1. willemite-II silicon nitride (I-43d), +3% (111) biaxial strain, out-of-plane dimension fixed: DFT-PBE E_strain 33.18 meV atom⁻¹, direction-averaged in-plane stress σip (positive for tension) 17.07 GPa
2. Mo4Se4TeS3 (Cm), +1% uniaxial strain along [100]: PET-OMAD-S+D3(BJ) (machine-learned potential) E_strain 0.451 meV atom⁻¹, uniaxial normal stress (compression negative) 0.751 GPa
3. monoclinic Ni3Sn3Sb (Cm), (100) plane strained biaxially by +1%: PET-OMat-S (machine-learned potential) E_strain 1.867 meV atom⁻¹, direction-averaged in-plane stress σip (positive for tension) 1.545 GPa
4. tetragonal cobalt distannide (I4/mcm), (001) plane strained biaxially by +1.5%: PET-OMat-S (machine-learned potential) E_strain 5.017 meV atom⁻¹, direction-averaged in-plane stress σip (positive for tension) 2.807 GPa
5. W2Co2CuAl3 (Pmmm), +1.5% biaxial strain in the (100) plane, other dimensions held: EAM (force field) (remark: doubtful: it relaxed to a cell whose proportions differ from the given one's by over 8%) E_strain 5.952 meV atom⁻¹, direction-averaged in-plane stress σip (positive for tension) 4.225 GPa
6. indium antimonide, -2% [110] uniaxial strain: PBE+D3 E_strain 2.403 meV atom⁻¹, uniaxial normal stress (compression negative) -1.118 GPa
7. theta-alumina, -0.8% [010] uniaxial strain: rigid-ion Morse (force field) E_strain 0.562 meV atom⁻¹, uniaxial normal stress (compression negative) -2.542 GPa
8. α-quartz silica (P3121), (0001) plane strained biaxially by +0.75%: non-SCC DFTB (tight binding) E_strain 0.334 meV atom⁻¹, direction-averaged in-plane stress σip (positive for tension) 0.562 GPa